Simulation summary

Calculations on TaW3S3Se5 (P3m1, No. 156) with LDA yield an average DOS within approximately ±0.4 eV of the Fermi level of 0.204 states/eV per atom.